N2H8VO8P2 (P4bm, tetragonal) by r2SCAN+U+rVV10 shifted to the HSE06 gap → refractive index at 589 nm (E ⊥ c) 1.61, index of refraction along c at a wavelength of 589 nm 1.70
TlTeF5 (Pnma, orthorhombic) by r2SCAN+rVV10 → Tl 6s orbital occupancy per atom 1.9, centre of gravity of the occupied Tl 6s states with respect to the top of the valence band -1.58 eV, Tl 6p orbital occupancy per atom 0.4, centre of gravity of the occupied Tl 6p states with respect to the top of the valence band -3.47 eV, Te 5s orbital occupancy per atom 1.6, centre of gravity of the occupied Te 5s states with respect to the top of the valence band -7.88 eV
PtRh3Ba8 (R-3m, rhombohedral) by r2SCAN+rVV10 → average Bader volume per Ba atom 41.5 Å³, average Bader volume per Rh atom 40.9 Å³, average Bader volume per Pt atom 42.3 Å³
Tl2NiPu3O12 (C2/m) by r2SCAN meta-GGA → theoretical electronic band gap 0.75 eV
Rb2TmYSe4 (P2/m) by r2SCAN+rVV10 shifted to the HSE06 gap → index of refraction at 589 nm for light polarized perpendicular to the ab-plane 2.30, refractive index n along [010] at λ = 589 nm 2.44, na(589 nm) 2.44
MoGdO4 (I41/amd, tetragonal) by r2SCAN+U → me* 3.10 m0
BaSc2Bi2S (P4/mmm) by HSE06 hybrid DFT → bandgap calculated with spin–orbit coupling (SOC) 0.00 eV
AlFePt2 (Pmmn, orthorhombic) by r2SCAN meta-GGA → atomic volume 14.2 Å^3/atom
InAuPd4 (C2/m, monoclinic) by r2SCAN meta-GGA → density of states at the Fermi energy including spin-orbit interaction 0.37 per eV per atom
UTl2LiS4 (P2/m, monoclinic) by r2SCAN meta-GGA → net spin moment 0.00 μ_B/atom
InCs2I5 (I4mm, tetragonal) by r2SCAN meta-GGA → r2SCAN band gap without spin-orbit coupling 1.88 eV
Ga5CoLi (P4/mmm, tetragonal) by r2SCAN meta-GGA → width of the energy range where the principal components of Re ε differ in sign 0.00 eV, mean imaginary dielectric constant ε₂ due to interband transitions at wavelengths of 800 to 2500 nm 37